Mg8PtIn2 in Immm by r2SCAN meta-GGA -> N(EF) 0.33 per eV per atom
monoclinic Sb2AsP in Cm by r2SCAN meta-GGA -> r²SCAN energy gap without spin-orbit interaction 0.20 eV